Calculated properties

LDA predicts that Ca3Hf2ZrN6 (C2/m) (remark: doubtful: it includes the strain energy of another functional's geometry) has a mixing enthalpy with respect to R-3m CaHfN2 and R-3m CaZrN2 of 0.823 meV atom⁻¹.